formula	space group	theory	result	experiment
α-AuTi	-	r2SCAN	density of states within about 0.2 eV of the Fermi level 0.492 states/eV per atom; mean Fermi velocity 4.229 10⁵ m/s; Drude plasma energy (mean over directions) 4.087 eV; Drude plasma energy (in the basal plane) 4.528 eV; Drude plasma energy (along c) 3.016 eV; resistivity times mean free path, ρλ (mean over directions) 13.99 10⁻¹⁶ Ω m²	-
Rb5CuSbAs	R3m	PET-MAD-S 1.6 (machine-learned potential)	bulk modulus 17 GPa	-
tetragonal Rh2RuScB	P4/mmm, no. 123	PBEsol	elastic constant C33 468.7 GPa; elastic constant C44 103.4 GPa; Drude plasma energy (mean over directions) 4.181 eV; Drude plasma energy (in the basal plane) 3.808 eV; Drude plasma energy (along c) 4.842 eV; resistivity times mean free path, ρλ (mean over directions) 13.05 10⁻¹⁶ Ω m²	-
monoclinic As2Se3	C2/m, no. 12	SevenNet-0+D3(BJ) (machine-learned potential)	formation energy -0.1 eV per atom	As2Se3 (monoclinic, P21/c): formation enthalpy -102.5 kJ/mol (298.15 K)